DFT results

Q: What does PET-MAD-S 1.6 (machine-learned potential) give for a platinum dopant on an iridium site in D019 WIr$_3$ (P6$_3$/mmc, No. 194) (substitution level 1/18)?
A: The substitutional energy is 0.26 eV.

Task: estimate the TPSS result for Te substituting for P in Al4N3P (P3m1) (1 in 4) (remark: doubtful: it includes the strain energy of another functional's geometry).
Answer: substitutional energy 2.15 eV

Task: estimate the HSE06 result for a palladium dopant on a nickel site in monoclinic Y$_2$NiAl$_4$Si$_2$ (C2/m, No. 12) (substitution level 1/4).
Answer: substitutional energy -0.46 eV

Q: What does r²SCAN+rVV10 give for an arsenic dopant on a germanium site (7-fold site) in rhombohedral Y$_2$PtAl$_6$Ge$_4$ (R$\bar{3}$m, No. 166) (substitution level 1/16) (remark: doubtful: it includes the strain energy of another functional's geometry)?
A: The substitutional energy is -0.37 eV.

Task: estimate the r²SCAN+SOC result for a gallium dopant on an arsenic site in orthorhombic Ti$_2$As (Pnma, No. 62) (substitution level 1/8).
Answer: substitutional energy 1.87 eV

Q: What does MACE-MPA-0 (machine-learned potential) give for a cadmium dopant on an indium site in cubic MgAuIn (F$\bar{4}$3m, No. 216) (substitution level 1/16)?
A: The substitutional energy is 0.19 eV.

Q: What does MS-PBEl give for Ag substituting for Hf in HfSi2 (C2/c) (1 in 10) (remark: doubtful: it includes the strain energy of another functional's geometry)?
A: The substitutional energy is 3.84 eV.

Q: What does SevenNet-l3i5 (machine-learned potential) give for a tin dopant on a bismuth site in rhombohedral Pt$_2$BiSe$_3$ (R$\bar{3}$m, No. 166) (substitution level 1/4) (remark: doubtful: it includes the strain energy of another functional's geometry)?
A: The substitutional energy is -0.39 eV.

Task: estimate the PET-OMAD-S (machine-learned potential) result for Zn substituting for In in AgCuInGaSe4 (I-4) (1 in 4).
Answer: substitutional energy 0.00 eV

Q: What does HSE06 give for a silicon dopant on a carbon site in orthorhombic V$_3$GaC (Cmcm, No. 63) (substitution level 1/6)?
A: The substitutional energy is 3.18 eV.

Task: estimate the PBEsol result for a sodium dopant on a zirconium site (site 1 of 2) in rhombohedral Hf$_3$Zr$_4$TaN$_8$ (R$\bar{3}$m, No. 166) (substitution level 1/8).
Answer: substitutional energy 1.80 eV

Q: What does PBEsol give for a gold dopant on a titanium site in α2-Ti$_3$Al (substitution level 1/18)?
A: The substitutional energy is -0.21 eV.